Calculated properties

According to GGA-PBE, B2LuO6Sc (R-3) has a volume of 10.9 Å³/atom.